We ran PBEsol on La2YAlO6 in P4/mmm and found that its me* is 0.63 mₑ.

When S2Sb2Te in I41md is calculated with PBE (remark: doubtful: it relaxed to a cell whose proportions differ from the given one's by over 8%), the me* is 2.33 mₑ.